First-principles data

amorphous In-Zn oxide (In:Zn = 5:1), O atom (neighbours In at 2.22 Å (which has 6 O), In at 2.22 Å (5 O), In at 2.25 Å (6 O), In at 2.29 Å (5 O); 2.43 Å from the defect) at an O vacancy (charge +2; the missing O was bonded to 3 In; nearest metals In at 2.3 Å, In at 2.4 Å, In at 2.4 Å, In at 3.2 Å and In at 3.5 Å), 1 eV broadening, energy scale calibrated to ZnO's measured peak; r²SCAN with a full core hole (remark: such values missed their lab check; a learned potential made the glass); onset of the O K-edge absorption (where the cross-section reaches 0.25 Mb): 531.26 eV; centroid of the O K-edge absorption (over 528 to 548 eV): 538.23 eV; peak energy of the O K-edge absorption (1st of 3 peaks): 532.6 eV; peak energy of the O K-edge absorption (2nd of 3 peaks): 538.7 eV; peak energy of the O K-edge absorption (3rd of 3 peaks): 540.6 eV
elementary step CH3CH2I* → C2H5* + I* on Br-covered Mo(110) with 5.3 preadsorbed Br atoms per nm², simulation cell of 1.12 nm² in the surface plane; rev-vdW-DF2 (remark: the layer rearranges into a higher form than its reference, and a lower one may exist); C-I distance in the transition state (breaking bond): 2.72 Å; magnitude of the transition state's imaginary frequency (rigid slab): 127 cm-1; net Bader charge on the adsorbate in the transition state: -0.25 e; zero-point correction to the forward barrier: -0.07 eV
clean amorphous HfO2 surface, reacted SiMe3Cl (split into C3H9Si (on O) and Cl (on Hf)), θ = 0.84 nm⁻²; r²SCAN on r²SCAN+rVV10 geometries (remark: one small patch, and a learned potential made the glass; other products may be lower); shift of the vacuum level by the adsorbate (relative to the adsorbate-free surface): -0.14 eV
OH-terminated m-ZrO2(-111) (4.5 bridging OH nm⁻²), surface Zr atom (bonded to 6 O, and to N of the adsorbate; 1.6 Å below the adsorbate-free surface's top heavy atom) beside intact adsorbed 1,2,4-triazole, θ = 0.75 nm⁻²; HSE06 ΔSCF on r²SCAN+rVV10 geometries (remark: its lab check passed, but had no case like this; its calibration, in a metal, may not carry over; less sure for a transition metal in a compound); core-level Zr 3d5/2 binding energy (from the vacuum level of the adsorbate-free surface, calibrated to one measured line): 185.89 eV
Ni2Si (space group Pnma), Ti migration by the interstitial mechanism, axes b < a < c; optB86b-vdW on r²SCAN geometries (remark: not checked against measurements; the whole cell distorts, so it may depend on the cell's size); migration barrier (along [010]): 1.33 eV; migration barrier (in all three dimensions): 1.79 eV; solution energy at the highest saddle (against bulk Ti): 4.00 eV
W vacancy near the interface of amorphous HfO2 on monolayer WS2, 3.1 Å from interface 2 on the monolayer WS2 side, 6-fold S-coordinated site; HISS (remark: one site in one model; a metastable level in HSE06; the carrier is trapped on other atoms nearby; the same calculation in HSE06 missed its lab check); transition level above valence band of monolayer WS2 (0/-1): 0.67 eV
surface-bound CHCHCCHC on aluminum-terminated NiAl(100); rev-vdW-DF2; net Bader charge on the adsorbate: -3.58 e; work function change on adsorption (one adsorbate per 1.0 nm²): -0.17 eV; highest harmonic wavenumber of the adsorbate: 2986 cm-1
amorphous Ga-Zn mixed oxide with a molar Ga-to-Zn ratio of 5:1, O atom (bonded to 2 Ga and 2 Zn; to 2 Ga and 1 Zn without the defect; 3.91 Å from the defect) at interstitial H (charge -1; as a hydroxyl; nearest metals Zn at 2.5 Å, Ga at 2.5 Å, Zn at 2.6 Å, Ga at 2.8 Å and Ga at 3.0 Å); HSE06 on r²SCAN geometries (remark: such values missed their lab check; a learned potential made the glass; metals trap two of the electrons); quadrupole coupling C_Q of ¹⁷O: -3.48 MHz
otherwise hydrogen-passivated Si0.25Ge0.75(001)-2×1 surface, band of the scissor of BH2 bonded to two Si (one mode per cell) at the reacting site after the step B2H6(g) → BH3* + BH3(g) (at the two atoms of one dimer (bare Si and bare Si)), lateral cell size 2.5 nm²; DFT-PBEsol (remark: the product may have lower forms); harmonic wavenumber: 1002 cm-1
α-Al2O3 (space group R-3c), Hf on Al's site next to Hf on Al's site, charge 0, spin 1, about Ci symmetry, nucleus: Al with 6 O at 1.83 to 1.99 Å, 2.9 Å from the atom with the most spin, mean of 2 alike; DFT-HSE06 (remark: the ground state is unsure); quadrupole coupling eQVzz/h of ²⁷Al: 2.28 MHz; field-gradient asymmetry η: 0.33; net spin on the atom (in its Voronoi cell): 0.003 electrons; net s spin on the atom (in its PAW sphere): 0.001 electrons; net d spin on the atom (in its PAW sphere): 0.001 electrons
a-In–Ga–Zn–O with cation ratio In:Ga:Zn = 1:3:6, O atom (bonded to 2 Ga and 1 Zn; 3.86 Å from the defect) at an O vacancy (charge +2; the missing O was bonded to 4 Zn; nearest metals Zn at 2.4 Å, Zn at 2.8 Å, Zn at 3.0 Å, Zn at 3.1 Å and Ga at 3.6 Å); DFT-r2SCAN (remark: not checked against measurements; a learned potential made the glass; includes a lasting rearrangement of the glass; without the cell's charged background, about 0.2 eV higher per unit of positive charge; with the core hole its sign may differ); initial-state O 1s binding-energy shift (relative to its element's mean in the defect-free film): 0.06 eV; initial-state O 1s binding-energy shift (relative to the same atom without the defect): 0.15 eV
bilayer of GaSe-type GaInSe2 (Se-Ga-In-Se from the bottom) on ZrSe2 in AbC AccA stacking, sites labeled bottom to top, uppercase for anions and lowercase for cations, strained to the same lattice parameter; rev-vdW-DF2 (remark: not checked against measurements); valence band maximum relative to the vacuum above: -6.095 eV; conduction band minimum relative to the vacuum above: -5.501 eV
reaction Rh(MeCp)(chd)* → Rh(MeCp)* + chd* on Rh(111) precovered with 7.6 O per nm², 1.57 nm² cell, chd: 1,3-cyclohexadiene; harmonic transition-state theory on rev-vdW-DF2 (remark: this method missed its lab check on clean surfaces' barriers; includes a transfer of charge that depends on the cell, and is probably overstated; the layer has a lower arrangement that the search missed; the search may have missed a lower arrangement of the layer; DFT didn't follow the whole path; may be too fast, as any rise to the separated fragments isn't counted); log10 of the forward rate constant in s⁻¹ (200 °C): 3.8; log10 of the forward rate constant in s⁻¹ (300 °C): 5.2; log10 of the forward rate constant in s⁻¹ (400 °C): 6.1
ZnO, hydrogen–silicon defect pair (H_i–Si_Zn), overall spin moment 1 μB when the defect charge is +2, 0 μB when it is +1; DD-r²SCAN (remark: one charge is never the lowest (negative U); the pair isn't bound at some charges; such barriers missed their lab check, and real ones can be far lower); classical capture barrier from the configuration-coordinate curves (electron capture at charge +2): 0.07 eV; Marcus capture barrier (electron capture at charge +2): 0.02 eV; Marcus capture barrier (hole capture at charge +1): 0.00 eV
amorphous SiO2 of ordinary density, built by bond switching, one NO molecule, at one cell's lowest site, centred 3.14 Å from the nearest atom of the undisturbed glass, closest contact N to O 3.05 Å, at rest; r²SCAN+rVV10 (remark: the glass is a bond-switching model; the search can miss sites where the gas takes an electron or reacts); harmonic wavenumber of the guest with the glass held still (highest mode): 1990 cm-1; harmonic wavenumber of the guest with the glass held still (2nd highest mode): 130 cm-1; harmonic wavenumber of the guest with the glass held still (3rd highest mode): 90 cm-1; harmonic wavenumber of the guest with the glass held still (4th highest mode): 70 cm-1; harmonic wavenumber of the guest with the glass held still (5th highest mode): 60 cm-1
β-Si3N4(0001) with surface densities of 6.0 nm⁻² for NH2 and 6.0 nm⁻² for NH, band of the scissor of CH2 bonded to C and N (mixed with the antisymmetric deformation of CH3 bonded to N; antisymmetric deformation of CH3 bonded to C; one mode per cell) at the reacting site after the step N-Hf(NH2)(NEtMe)2* + NH3 → N-Hf(NH2)2(NEtMe)* + HNEtMe (earlier: Hf(NEtMe)4 binds at N-H and loses NEtMe as HNEtMe, then NH3 replaces the grafted group's NEtMe with NH2, releasing HNEtMe), lateral cell size 1.5 nm²; DFT-PBEsol (remark: such values missed their lab check in r2SCAN+rVV10; the product may have lower forms); harmonic wavenumber: 1416 cm-1
amorphous In-Ga-Zn oxide (In:Ga:Zn = 2:1:1), In atom (bonded to 4 O; 3.46 Å from the defect) at an O vacancy (charge 0; the missing O was bonded to 3 In and 1 Zn; nearest metals Zn at 1.5 Å, In at 2.1 Å, In at 2.1 Å, In at 2.6 Å and In at 3.5 Å); HSE06 on r²SCAN geometries (remark: such values missed their lab check, which had only other elements; a learned potential made the glass; it may ionize in a larger cell); quadrupole coupling C_Q of ¹¹⁵In: -304 MHz
carbon substituting for oxygen together with added hydrogen near the amorphous Al2O3/amorphous InGaZnO4 interface, in the amorphous InGaZnO4, 0.1 Å away from interface 2; HISS (remark: one site in one model; one charge is only metastable; the defect moves or rebonds away from this site; an unsure charge correction; its depth differs with its charge; the same calculation in HSE06 missed its lab check); transition level above valence band of amorphous InGaZnO4 (+3/+2): 4.75 eV
Ir(Me-amd)(CO)2 + HCl → IrCl(CO)2 + HMe-amd (gas phase), HMe-amd: N,N'-dimethylacetamidine, Me-amd: N,N'-dimethylacetamidinate; PBE0-D3(BJ)//ωB97X-D3(BJ) (remark: the same calculation in ωB97M-V missed its lab check on transition metals' reaction enthalpies); reaction enthalpy at 298 K: 65.2 kJ/mol
Si0.5Ge0.5(100), with OH on each dimer's Si and H on its Ge, on alternate sides of the row, reaction O-H* + InMe3 → O-InMe2* + CH4 (first ligand exchange), 1.22 nm² slab cell; transition-state theory on HSE06-D3(BJ)//r²SCAN+rVV10 (remark: r2SCAN+rVV10 missed its lab check on barriers; one random arrangement of the alloy); log10 of the rate of crossing the barrier in s⁻¹ (from the gas at 1 Torr, per free site, 100 °C): 2.9; log10 of the rate of crossing the barrier in s⁻¹ (from the gas at 1 Torr, per free site, 200 °C): 2.1; log10 of the rate of crossing the barrier in s⁻¹ (from the gas at 1 Torr, per free site, 300 °C): 1.6; log10 of the rate of crossing the barrier in s⁻¹ (from the gas at 1 Torr, per free site, 400 °C): 1.3; log10 of the rate constant of crossing the barrier in s⁻¹ (from the adsorbed state, 100 °C): 3.2; log10 of the rate constant of crossing the barrier in s⁻¹ (from the adsorbed state, 200 °C): 5.3
HfB2 (space group P6/mmm, hexagonal), chromium-for-hafnium substitution (CrHf), Δμ_i ≤ 0 and vacancy E_f ≥ 0 as the only bounds on the rich limits, no limits from other compounds; PBEsol on r²SCAN geometries (remark: not checked against measurements; may not be converged with the cell's size); solution energy (Hf-rich, Cr from bulk Cr): 3.42 eV; solution energy (B-rich, Cr from bulk Cr): 0.19 eV
reaction [Ti(H2O)6]³⁺ + C3H2O4²⁻ ⇌ [Ti(C3H2O4)(H2O)4]⁺ + 2 H2O in aqueous solution, ligand, in any protonation state: malonate; PBE0-D3(BJ)/SMD//B3LYP-D4 with 12 explicit outer waters (remark: the same calculation in ωB97M-V/SMD missed its lab check; the method's mean absolute error on like measurements is 3.3 log units); log10 of the binding constant at 25 °C: 11.1
SiOₓ (amorphous, x = 1.75, cell formula Si40O70), reaction Si-Si + HCl → Si-Cl + H-Si of one molecule with one Si-Si bond, single site chosen for a low-energy TS: bond length 2.35 Å, Si under attack bound to 3 O and 1 Si, departing Si bound to 3 O and 1 Si with angles of 105°, 112° and 116° to that bond; transition-state theory on r²SCAN+rVV10 (remark: not checked against measurements; the glass is a bond-switching model; other bonds change too; no tunnelling or back reaction); log10 of the prefactor in s⁻¹ (including the zero-point term, 25 °C): 12.9; log10 of the rate constant in s⁻¹ (once the molecule is beside the bond, 400 °C): 2.0; log10 of the rate per bond in s⁻¹ (in equilibrium with the gas at 1 bar, 400 °C): -1.3; log10 of the prefactor in s⁻¹ (including the zero-point term, 400 °C): 12.5; log10 of the rate constant in s⁻¹ (once the molecule is beside the bond, 900 °C): 6.3; log10 of the rate per bond in s⁻¹ (in equilibrium with the gas at 1 bar, 900 °C): 1.8
amorphous Ga-Zn oxide (Ga:Zn = 1:1), Ga atom (with a share of the trapped electrons; neighbours O at 1.85, 1.87 and 1.89 Å; nearest metal Ga at 2.46 Å; 1.64 Å from the defect) at an O vacancy with one H 2.2 Å away (charge -1; as H on metal; the missing O was bonded to 2 Ga and 2 Zn; the metals nearest to the vacant site are Ga at 1.4 Å, Ga at 1.6 Å, Zn at 2.1 Å, Zn at 2.6 Å and Zn at 2.7 Å); LAK on r²SCAN geometries (remark: such values missed their lab check; a learned potential made the glass; metals trap two of the electrons; the sign means little, as η is near 1); quadrupole coupling C_Q of ⁷¹Ga: 20.6 MHz; field-gradient asymmetry η: 0.96
gas-phase protolysis Hf(N(CH3)2)3Cp + HI → Hf(N(CH3)2)2CpI + HN(CH3)2; collision theory for hard spheres 5 Å across (remark: not checked against measurements; no saddle was found, and the real rate may be far lower); log10 of an upper bound on the rate constant in cm³ molecule⁻¹ s⁻¹ (100 °C, high-pressure limit): -9.6; log10 of an upper bound on the rate constant in cm³ molecule⁻¹ s⁻¹ (200 °C, high-pressure limit): -9.6; log10 of an upper bound on the rate constant in cm³ molecule⁻¹ s⁻¹ (300 °C, high-pressure limit): -9.6; log10 of an upper bound on the rate constant in cm³ molecule⁻¹ s⁻¹ (400 °C, high-pressure limit): -9.5
ReAl6 (space group Cmcm, orthorhombic), vacancy–oxygen defect pair (V_Al–O_i), vacancy on the 8g Al site, in a hole beside the vacant site; RPBE (remark: not checked against measurements); formation energy relative to that of O's most stable site (extreme Al-rich limit, where a native defect costs no energy): 2.24 eV; formation energy relative to that of O's most stable site (extreme Re-rich limit, where a native defect costs no energy): 1.82 eV; formation energy relative to that of O's most stable site (chemical potentials midway between their two extremes): 2.03 eV
gaseous NiF(iPr-amd), name: (N,N'-diisopropylacetamidinato)fluoronickel; G0W0@ωB97X-D3(BJ)//ωB97X-D3(BJ) (remark: not checked against measurements); binding energy of occupied level 7 (counted from the highest, with levels of like energy grouped): 11.2 eV; binding energy of occupied level 8 (counted from the highest, with levels of like energy grouped): 11.3 eV; binding energy of occupied level 9 (counted from the highest, with levels of like energy grouped): 11.5 eV; binding energy of occupied level 10 (counted from the highest, with levels of like energy grouped): 11.8 eV; binding energy of occupied level 11 (counted from the highest, with levels of like energy grouped): 12.1 eV; binding energy of occupied level 12 (counted from the highest, with levels of like energy grouped): 12.1 eV
Zn ad-cluster of 5 atoms on Al(111), most stable cluster geometry obtained, surface reaction not included; RPBE (remark: the same calculation in r2SCAN+rVV10 missed its lab check; a larger cell may hold a lower, longer shape); binding energy per atom against isolated adatoms (positive if bound): 0.21 eV; energy to detach one atom as an isolated adatom: 0.28 eV; energy per atom relative to the bulk metal: 0.11 eV; binding energy per atom against free atoms (positive if bound): 0.63 eV; energy to split into adsorbed clusters of 3 and 2 atoms: 0.40 eV
amorphous In-Ga mixed oxide with a molar In-to-Ga ratio of 1:5, Ga atom (bonded to 5 O; 2.55 Å from the defect) at an O vacancy (charge +2; the missing O was bonded to 1 In and 2 Ga; nearest metals In at 2.3 Å, Ga at 2.5 Å, Ga at 2.9 Å, Ga at 3.1 Å and Ga at 3.3 Å); DFT-r2SCAN (remark: such values missed their lab check; a learned potential made the glass; includes a lasting rearrangement of the glass); quadrupole coupling C_Q of ⁷¹Ga: 35.9 MHz; field-gradient asymmetry η: 0.30
structurally amorphous W60Si15N25, melt-quench model; DFT-PBEsol (remark: a learned potential made the glass); density: 14.9 g/cm³
amorphous In-Zn mixed oxide with a molar In-to-Zn ratio of 2:1, O atom (bonded to 4 In; 3.45 Å from the defect) at an O vacancy with one H 3.1 Å away (charge -1; as H on metal; the missing O was bonded to 3 In; the metals nearest to the vacant site are In at 1.5 Å, In at 2.1 Å, In at 2.4 Å, Zn at 2.4 Å and In at 3.6 Å); DFT-r2SCAN (remark: not checked against measurements; a learned potential made the glass; it may ionize in a larger cell; metals trap two of the electrons, and in HSE06 such forms are almost never as stable as charge +1; includes a lasting rearrangement of the glass; without the cell's charged background, about 0.2 eV higher per unit of positive charge; with the core hole its sign may differ); initial-state O 1s binding-energy shift (relative to its element's mean in the defect-free film): 0.24 eV; initial-state O 1s binding-energy shift (relative to the same atom without the defect): 0.18 eV
the aqueous cleavage of the Si-H bond of Si(OH)3-H by F⁻ with NH4⁺, 3 further explicit waters, etchant at 1 mol/L, its parts already together, associative path; DLPNO-CCSD(T)/CBS//B3LYP-D4 plus ωB97M-V/SMD solvation (remark: this method missed its lab check; the change with temperature is unreliable); log10 of the Eyring rate per bond in s⁻¹ (80 °C, 1 mol/L of preassociated etchant): -0.5